{"compound": "PbVTiS6", "system": "two-dimensional crystal, on the lattice of TiVSnS6", "method": "DFT (PBEsol)", "mean density of states in a window of roughly ±0.2 eV centred on EF [states/eV per atom]": 0.348}
{"compound": "Ti3ZrSi3Ge", "space_group": "Pm", "system": "+3.6% biaxial strain in the (001) plane, other dimensions held", "method": "r2SCAN meta-GGA", "mean density of states in a window of roughly ±0.2 eV centred on EF [states/eV per atom]": 0.398, "strain energy Es [meV per atom]": 41.58, "average in-plane stress (tensile positive) [GPa]": 10.88}
{"compound": "iron dibromide (FeBr2)", "system": "two-dimensional crystal, on the lattice of CuBr2", "method": "DFT (PBE)", "remark": "doubtful", "mean density of states in a window of roughly ±0.2 eV centred on EF [states/eV per atom]": 0.911}
{"compound": "Sn8AgAu", "space_group": "C222", "system": "-0.75% biaxial strain in the (001) plane", "method": "DFT (PBE)", "remark": "doubtful", "mean density of states in a window of roughly ±0.2 eV centred on EF [states/eV per atom]": 0.437}
{"compound": "YLa3N", "space_group": "Pm-3m", "system": "on the lattice of La3InN", "method": "DFT (PBEsol)", "mean density of states in a window of roughly ±0.2 eV centred on EF [states/eV per atom]": 0.971}
{"compound": "CSi3", "space_group": "R3m", "system": "-2.4% biaxial strain in the (0001) plane", "method": "optB86b-vdW", "mean density of states in a window of roughly ±0.2 eV centred on EF [states/eV per atom]": 0.218, "average band velocity magnitude at EF [10⁵ m/s]": 7.743}
{"compound": "Ni6GaAl", "space_group": "P4/mmm", "system": "at 3 GPa", "method": "WC", "mean density of states in a window of roughly ±0.2 eV centred on EF [states/eV per atom]": 0.926, "spin polarization around the Fermi energy [%]": -32.58, "largest local spin magnetic moment μ_spin [μ_B]": 0.227}
{"compound": "AlLa3", "space_group": "Pm-3m", "method": "DFT (PBE)", "mean density of states in a window of roughly ±0.2 eV centred on EF [states/eV per atom]": 1.367, "average band velocity magnitude at EF [10⁵ m/s]": 3.122}
{"compound": "TaWRh6", "space_group": "P4/mmm", "system": "on the lattice of TaWCo6", "method": "DFT (PBEsol)", "mean density of states in a window of roughly ±0.2 eV centred on EF [states/eV per atom]": 0.415}
{"compound": "MoNbO4", "space_group": "I-4m2", "method": "BLYP", "mean density of states in a window of roughly ±0.2 eV centred on EF [states/eV per atom]": 0.373, "spin polarization around the Fermi energy [%]": 35.94, "largest local spin magnetic moment μ_spin [μ_B]": 2.029}
{"compound": "MnP-type nickel monosilicide", "space_group": "Pnma", "method": "DFT (PBEsol)", "mean density of states in a window of roughly ±0.2 eV centred on EF [states/eV per atom]": 0.286}
{"compound": "CoMnO2", "space_group": "I41/amd", "method": "DFT (PBEsol)", "mean density of states in a window of roughly ±0.2 eV centred on EF [states/eV per atom]": 1.008, "spin polarization around the Fermi energy [%]": -40.66, "largest local spin magnetic moment μ_spin [μ_B]": 3.924}
{"compound": "GaGeSbTe4", "space_group": "I-4m2", "method": "RPBE", "mean density of states in a window of roughly ±0.2 eV centred on EF [states/eV per atom]": 0.465}
{"compound": "NiPtFe6", "space_group": "P4/mmm", "system": "-2.25% biaxial strain in the (110) plane", "method": "DFT (PBEsol)", "mean density of states in a window of roughly ±0.2 eV centred on EF [states/eV per atom]": 1.028, "spin polarization around the Fermi energy [%]": -55.74, "largest local spin magnetic moment μ_spin [μ_B]": 2.662, "strain energy Es [meV per atom]": 8.264, "average in-plane stress (tensile positive) [GPa]": -4.691}
{"compound": "VMoSe4", "space_group": "P-6m2", "system": "on the lattice of NbMoSe4", "method": "r²SCAN+rVV10", "mean density of states in a window of roughly ±0.2 eV centred on EF [states/eV per atom]": 0.097, "spin polarization around the Fermi energy [%]": 1.07, "largest local spin magnetic moment μ_spin [μ_B]": 1.149}
{"compound": "Ni3Pt3Fe2", "space_group": "P-4m2", "method": "DFT (PBEsol)", "mean density of states in a window of roughly ±0.2 eV centred on EF [states/eV per atom]": 0.847, "spin polarization around the Fermi energy [%]": -56.34, "largest local spin magnetic moment μ_spin [μ_B]": 3.052}